Calculated properties

| compound | symmetry | method | result |
|---|---|---|---|
| LaScC2 | C2/m | r²SCAN+rVV10 | crystal density 4.53 g/cm³; decomposition energy ΔE_d (compound minus competing phases) 72 meV/atom; crystal binding energy relative to isolated atoms 6.36 eV/atom; electronic density of states at the Fermi level N(E_F) 0.34 per eV per atom |
| NiTiTe4 | P2/m, #10 | r²SCAN+rVV10 | magnetization M 0.00 μ_B/atom |